First-principles data

Formula & Space group & Case & Method & Calculated largest energy gap near the Fermi level [eV] & Calculated electronic gap between occupied and empty levels [eV] \\
\hline
trigonal SnPbMgSe3 & P3m1, No. 156 & neutral Mg_Sn center, 54-atom host supercell & evGW0@PBEsol & 0.630 & 0.630 \\